r2SCAN ΔSCF on r2SCAN+rVV10 geometries gives a Cl atom (bonded to Si; accepting an H bond from O) of intact adsorbed SiHCl3 on amorphous Al2O3 with 7.2 OH per nm² (coverage 0.90 per nm²) (remark: its lab check passed, but had no case like this; one small patch, and a learned potential made the glass; the surface is metastable, as it has a lower form; at best metastable, as a reacted form is lower; a bond of the surface opens) an EB(Cl 2p3/2) (adsorbate-free surface E_vac = 0, calibrated to one experimental line) of 203.65 eV. r2SCAN-D4//ωB97X-D3(BJ) predicts that the gas-phase electron-impact dissociative ionization e + AlCl(AsH3) → AlCl⁺ + AsH3 + 2e (remark: not checked against measurements) has an Eth (thermochemical, 0 K) of 9.07 eV. ωB97M-V//ωB97X-D3(BJ) predicts that gaseous TaBr⁺ (quartet, cation of: tantalum monobromide) (remark: the doublet is spin-contaminated, so the true gap may differ much) has an electronic energy of the doublet relative to the quartet of 0.23 eV. RPBE predicts that V_Ni–V_Si complex in Ni2Si (Pnma, No. 62) (remark: the same calculation in r2SCAN missed its lab check on diffusion in compounds; a lower path may exist) has an activation energy for migration along [100] of 0.89 eV, a total activation enthalpy of diffusion along [100], ΔHf + ΔHm, at stoichiometry and 300 °C of 2.48 eV, an activation energy for a-axis migration, measured from the lowest-lying metastable configuration on the path of 0.82 eV, an Em along b of 0.91 eV, a b-axis diffusion activation energy, E_f + Em, stoichiometric crystal at 300 °C of 2.50 eV and a migration barrier along the b axis relative to the lowest metastable state on the path of 0.82 eV. rev-vdW-DF2//r2SCAN+rVV10 gives tricarbonyl(cycloheptatriene)molybdenum adsorbed on a full inhibitor layer of (dimethylamino)trimethylsilane (bound by SiMe3(NMe2) → SiC5H14N* + ½ H2; 2.0 per nm²) on clean Mo(110) surface (cell footprint 1.54 nm²) (remark: not checked against measurements; it binds more strongly between the inhibitors) a non-dissociative adsorption energy (negative if bound) of -0.50 eV. r2SCAN meta-GGA gives a Ga atom (with a share of the trapped electrons; neighbours O at 1.85, 1.86 and 1.93 Å; nearest metal Zn at 2.55 Å; 3.03 Å from the defect) at interstitial H (charge -1; as a hydroxyl; nearest metals Zn at 2.5 Å, Zn at 2.5 Å, Ga at 2.7 Å, In at 2.9 Å and Ga at 3.0 Å) in non-crystalline InGaZnO4 (remark: not checked against measurements; a learned potential made the glass; it may ionize in a larger cell; metals trap two of the electrons, and in HSE06 such forms are almost never as stable as charge +1; without the cell's charged background, about 0.2 eV higher per unit of positive charge; with the core hole its sign may differ) a ΔEB(Ga 1s, initial state) with respect to the pristine-film Ga average of -0.48 eV and an initial-state Ga 1s core-level shift (CLS) from the same atom's binding energy in the pristine structure of -0.07 eV. r2SCAN meta-GGA gives Ru on Ga's site in wurtzite GaN (P63mc) (charge +1) a Ru–N interatomic distance (3 closest N neighbours) of 1.95 Å, a Ru–N bond-stretching stiffness for each of the 3 N atoms closest to Ru of 10.9 eV/Å², a distance between Ru and its 4th closest N neighbour of 2.00 Å and a spring constant along the line from ruthenium to the 4th closest nitrogen atom of 9.6 eV/Å². r2SCAN+rVV10 predicts that O-deficient t-HfO2 (P42/nmc) with 1.56% of O sites vacant and uncompensated (unstrained Hf32O63 supercell) has a cell volume per cation of 32.88 Å3. r2SCAN+rVV10 predicts that an isolated Rh adatom on Cu(100) has an adatom–surface-atom exchange energy of -0.686 eV. harmonic transition-state theory on r2SCAN+rVV10//rev-vdW-DF2 predicts that Al–Cl scission in adsorbed Al(N(CH3)2)3Cl yielding surface-bound Al(N(CH3)2)3 and Cl fragments on Al/Ni-terminated NiAl(110) (remark: the same calculation in rev-vdW-DF2 missed its lab check on barriers) has a base-10 logarithm of the forward reaction rate constant in s⁻¹ at 200 °C of 7.2, a base-10 logarithm of the forward reaction rate constant in s⁻¹ at 300 °C of 8.4, a base-10 logarithm of the forward reaction rate constant in s⁻¹ at 400 °C of 9.3 and a log10 kb (s⁻¹ per site, unit coverages) at 300 °C of 3.9. PBEsol on r2SCAN+rVV10 geometries gives the 8-formula-unit anatase TiO2 cell containing 2 Al_Ti and 1 oxygen vacancy (V_O) (lowest arrangement found, (101) film at -2% biaxial strain, space group P-1, the ideal anatase cell's axes) (remark: not checked against measurements; the anatase cell is partly reconstructed; functionals give different space groups; for one orientation of the dopants) a mean Z*aa(O) of -2.50 e, a mean Born effective charge Z*bb of O of -2.46 e and a mean Born effective charge Z*cc of O of -2.49 e. DFT (PBEsol) predicts that polar orthorhombic (Pca21) HfO2 with Ba on 3.12% of the cation sites and compensating vacancies on 1.56% of the O sites (Hf31BaO63 SQS (one configuration), (001) film strained biaxially by +1%, collective polarization reversal, o-t-o path) (remark: not checked against measurements; the tetragonal structure is no minimum here, so the path may pass by others) has an energy difference between the reversed and initial states at fixed dopant positions of 41.4 meV per formula unit and a Ps along c (ΔP/2) of 45.9 μC/cm2.